First-principles data

[MS2] intermetallic MgZr2Zn [P4/mmm] (remark: doubtful): mean Fermi velocity = 3.437 10⁵ m/s